DFT results

Task: estimate the GGA-PBEsol result for monoclinic Nb3Al8(100) (C2/m) (4.6 Å thick film).
Answer: density of states within about 0.2 eV of the Fermi level 0.495 states/eV per atom

Task: estimate the r²SCAN result for orthorhombic Y2Ni2Ga(010) (Immm) (10.6 Å thick film).
Answer: mean distance to the nearest neighbour 2.564 Å, distance between the film's outermost nuclei 9.825 Å and shortest distance between two atoms 2.216 Å

Task: estimate the r2SCAN+SOC result for orthorhombic Pt5AgZn6(010) (Cmmm) (18.0 Å thick film).
Answer: work function 4.8 eV

Q: What does GGA-PBEsol give for the Va_Ge× defect in tetragonal TiVGe (I4/mmm) (30-atom supercell)?
A: The density of states within about 0.4 eV of the Fermi level is 0.732 states/eV per atom.

Task: estimate the GGA-PBEsol result for a 2D slab of ZnPS3.
Answer: lattice constant a 5.916 Å, lattice constant b 6.043 Å and height between the outermost atoms 4.096 Å

Task: estimate the r²SCAN result for tetragonal PtNi2CuAl4 (P4mm).
Answer: formation energy -0.6 eV/atom

Q: What does r²SCAN give for the Va_Zn× defect (next to 2 Pd and 10 Zn) in cubic PdZn7 (Fm-3m) (32-atom supercell)?
A: The density of states within about 0.4 eV of the Fermi level is 0.231 states/eV per atom.

Q: What does DFT-LDA give for the (11-20) surface of Cd2Zn3STe4 (R3m) (4.3 Å film)?
A: The electron affinity is 3.4 eV.

Task: estimate the SCAN result for Sb substituting for Se (site 1 of 3) in Pb6S2Se3Te (P3m1) (1 in 12).
Answer: calculated widest gap near the Fermi level 0.429 eV and calculated gap between filled and empty levels 0.000 eV

Task: estimate the HSE result for the P_N defect (site 4 of 4) in monoclinic ordered Ta0.875Nb0.125N (C2) (1 out of 24).
Answer: substitution energy 3.0 eV

Task: estimate the SevenNet-0+D3(BJ) (machine-learned potential) result for monoclinic ordered Sn0.5Ge0.5O2(001) (C2/m) (22.3 Å thick film).
Answer: surface energy 0.6 J/m2

Task: estimate the r²SCAN result for tetragonal La2Pt3NiAl4 (P-4m2).
Answer: density of states within about 0.4 eV of the Fermi level 0.695 states/eV per atom